Computed values

Q: What does DFT (PBEsol) give for the neutral point defect Al_B in AlBN2 (space group P3m1, trigonal) (36-atom supercell at -1% (0001) epitaxial strain)?
A: The calculated energy separation between the highest filled and lowest empty states is 3.950 eV.

Task: estimate the PBE+D3(BJ) result for the point defect Sb_Se (site 1 of 3) in ordered SnS1.25Se0.75 (space group P1, triclinic) (1 out of 6).
Answer: calculated energy separation between the highest filled and lowest empty states 0.000 eV

Task: estimate the PW91 result for the point defect As_Ge (site 4 of 6) in ordered Ge0.75Si0.25 (space group P3m1, trigonal) (As doping level: 16.7%).
Answer: calculated energy separation between the highest filled and lowest empty states 0.000 eV

Task: estimate the HSE06+D3(BJ) result for the point defect P_Se (site 3 of 4) in ordered In0.5Ga0.5Se (space group P3m1, trigonal) (P doping level: 25%).
Answer: calculated energy separation between the highest filled and lowest empty states 0.000 eV

Task: estimate the HSE06@PBE result for the point defect N_O (site 1 of 3) in Ta2O5 (ditantalum pentoxide) (space group Cmmm, orthorhombic) (1 out of 20).
Answer: calculated energy separation between the highest filled and lowest empty states 2.141 eV, total magnetic moment per cell 1 Bohr magnetons and maximum local spin moment 0.263 Bohr magnetons

Task: estimate the DFT (PBE) result for Ge6Si (space group C2/m, monoclinic).
Answer: calculated energy separation between the highest filled and lowest empty states 0.045 eV

Q: What does PBE+D3(BJ) give for P substituting for Se in TiSnS3Se (space group P3m1) (1 in 4)?
A: The calculated energy separation between the highest filled and lowest empty states is 0.000 eV.

Q: What does HSE03 give for the point defect Br_S in ordered GaTe0.25Se0.5S0.25 (space group P3m1, trigonal) (1 out of 4)?
A: The calculated energy separation between the highest filled and lowest empty states is 0.000 eV.

Task: estimate the r2SCAN meta-GGA result for the point defect Zn_Al (next to 1 As, 1 P and 2 Sb) in Al5GaP2As3Sb (space group Cm, monoclinic) (Zn doping level: 6.67%).
Answer: calculated energy separation between the highest filled and lowest empty states 0.000 eV

Q: What does HSEsol give for the point defect Si_P (next to 1 Al and 3 In) in ordered In0.75Al0.25P0.75As0.25 (space group P3m1, trigonal) (Si doping level: 16.7%)?
A: The calculated energy separation between the highest filled and lowest empty states is 0.000 eV.

Task: estimate the DFT-LDA result for the neutral point defect V_Se (site 1 of 4) in ordered W0.75Mo0.25SSe (space group Pm, monoclinic) (24-site supercell).
Answer: calculated energy separation between the highest filled and lowest empty states 0.049 eV

Q: What does PBE+D3 give for the point defect Cd_Au in Au2S (digold sulfide) (space group Pn-3m, cubic) (1 out of 16)?
A: The calculated energy separation between the highest filled and lowest empty states is 0.000 eV.

Task: estimate the PW91 result for the point defect P_C (site 6 of 6) in SnSi5C6 (space group P3m1, trigonal) (1 out of 24).
Answer: calculated energy separation between the highest filled and lowest empty states 0.000 eV

Task: estimate the PBE+D3(BJ) result for rhombohedral diantimony triselenide.
Answer: calculated energy separation between the highest filled and lowest empty states 0.077 eV

Q: What does DFT (PBEsol) give for the point defect Cd_Al (next to 2 As and 2 Sb) in Ga3Al3As2Sb4 (space group P1, triclinic) (1 out of 6)?
A: The calculated energy separation between the highest filled and lowest empty states is 0.000 eV.

Task: estimate the HSE06@PBE result for the point defect As_S in orthorhombic silicon(IV) sulfide (space group Ibam, orthorhombic) (1 out of 24).
Answer: calculated energy separation between the highest filled and lowest empty states 1.618 eV, total magnetic moment per cell 1 Bohr magnetons and maximum local spin moment 0.275 Bohr magnetons